Simulation summary

Calculations on hexagonal GaZr2 [P63/mmc] with LDA yield a computed band gap of 0.00 eV. When GaZr2 (C16, I4/mcm) is measured, the band gap is 0 eV (a metal, no gap).

With HSE, we obtain for the (100) surface of Rb2SiH5F [I4mm] (11.4 Å film) a computed band gap of 3.64 eV.